Computed values

Calculations on an F atom (bonded to C; F-C 1.32 Å; one of 2 alike) of intact adsorbed hexafluoroacetylacetone (enol) on hydroxylated monoclinic HfO2(001), with 7.6 bridging OH per nm² (coverage 0.95 per nm²) with r2SCAN+rVV10 (remark: at best metastable, as a reacted form is lower) yield a z coordinate relative to the highest non-hydrogen atom of the slab without adsorbate of 1.9 angstrom.
With r2SCAN+rVV10, we obtain for an I atom (bonded to Hf, and to Zr of the surface; I-Hf 2.93 Å, I-surface Zr 3.20 Å) of intact adsorbed HfI4 on clean monoclinic ZrO₂(-111) surface (adsorbate coverage of 0.75 per nm²) a z coordinate relative to the highest non-hydrogen atom of the slab without adsorbate of 2.1 angstrom.